Calculations on SiO2 (#62) with r2SCAN yield a bulk modulus of 217 GPa. As measured, SiO2 (amorphous) has a bulk modulus of 38 GPa (293 K). With r2SCAN, we obtain for Ca5La3Ni2Ti4N12 (#38) a bulk modulus of 129 GPa. With r²SCAN+rVV10, we obtain for LiF a bulk modulus of 80 GPa. Measurements on LiF (Fm-3m) find a bulk modulus of 69.8 GPa (298 K, adiabatic). With r2SCAN, we obtain for Sn4Ge (#74) a bulk modulus of 47 GPa. With r2SCAN, we obtain for Y3ScP4 (R-3m) a bulk modulus of 92 GPa. Calculations on LiTi2VS4 (#164) with r2SCAN yield a bulk modulus of 73 GPa. Calculations on CaFeGe (P4/nmm) with r2SCAN yield a bulk modulus of 63 GPa. Calculations on La7Zr5Os3O28 (R-3m) with r2SCAN yield a bulk modulus of 157 GPa. Calculations on BaCa2MnPHF4 (#160) with r2SCAN yield a bulk modulus of 62 GPa. With r2SCAN, we obtain for Cd2Ti4N3 (R-3m) a bulk modulus of 162 GPa. With r2SCAN, we obtain for ZrMn2Fe6 (#141) a bulk modulus of 84 GPa. Calculations on Ga4SnSb2Te (I-42m) with r²SCAN+rVV10 yield a bulk modulus of 51 GPa. Calculations on TiCoPd2 (#99) with PBEsol yield a bulk modulus of 212 GPa. With r²SCAN+rVV10, we obtain for SnTeS4 (#13) a bulk modulus of 32 GPa. With r2SCAN, we obtain for MgBeH4 (#63) a bulk modulus of 36 GPa. Calculations on VWC2 (#194) (NSP calculation) with r2SCAN yield a bulk modulus of 353 GPa. With r2SCAN, we obtain for CuGaAs2Se2 (#8) a bulk modulus of 54 GPa. Calculations on Mg6HgO8 (#225) with r2SCAN yield a bulk modulus of 135 GPa. With r2SCAN, we obtain for Y2Ru2Al (Immm) a bulk modulus of 113 GPa. Calculations on Mn6Ga6AlSi5 (#99) with r2SCAN yield a bulk modulus of 153 GPa. Calculations on Sc2Pt3Si2 (#55) with r2SCAN yield a bulk modulus of 179 GPa. Calculations on FeIrSi (Pnma) with r2SCAN yield a bulk modulus of 202 GPa. With PBEsol, we obtain for Mo(N3)3 (Pm-3m) a bulk modulus of 68 GPa. With r²SCAN+U, we obtain for AgMnVO4 (#62) a bulk modulus of 104 GPa.